Calculated properties

Formula & Space group & Method & Result \\
\hline
Ag$_2$PdF$_6$ & #136 & DFT-r2SCAN & gap slope with pressure -31.9 meV/GPa; calculated gap slope with log volume 1.88 eV; calculated least direct gap slope with log volume 1.66 eV; hydrostatic bulk modulus 59.1 GPa \\
Lu$_2$Ti$_2$O$_7$ & #4 & DFT-r2SCAN & calculated least direct gap 3.45 eV \\
CaRuGe$_3$ & #107 & DFT-r2SCAN & colour CIELAB (L*) 79; colour CIELAB (a*) 2; colour CIELAB (b*) 8; colour CIELAB (C*) 8 \\
AgAuTe & #12 & r²SCAN+rVV10 & bulk modulus 40 GPa \\